Computed values

gaseous CoEt(CO)4, name: tetracarbonyl(ethyl)cobalt; B2GP-PLYP-D3(BJ)//ωB97X-D3(BJ) (remark: not checked against measurements; spin-contaminated); anion VDE (rearranged anion structure) 1.91 eV
gaseous Co(CO)(NO)(NCMe), name: (acetonitrile)(carbonyl)(nitrosyl)cobalt; r2SCAN-D4//ωB97X-D3(BJ) (remark: not checked against measurements); anion VDE (rearranged anion structure) 1.93 eV
gaseous Ge(OH)(iPr-amd), name: (N,N'-diisopropylacetamidinato)(hydroxo)germanium; r2SCAN-D4//ωB97X-D3(BJ) (remark: not checked against measurements; the ion is at best metastable); anion VDE (rearranged anion structure) 1.14 eV
gaseous ZrF4(NCMe), name: (acetonitrile)tetrafluorozirconium; PBE0-D3(BJ)//ωB97X-D3(BJ) (remark: not checked against measurements); anion VDE (rearranged anion structure) 3.21 eV
gaseous CuCp(NCMe), name: (acetonitrile)(cyclopentadienyl)copper; PBE0-D3(BJ)//ωB97X-D3(BJ) (remark: not checked against measurements); anion VDE (rearranged anion structure) 2.28 eV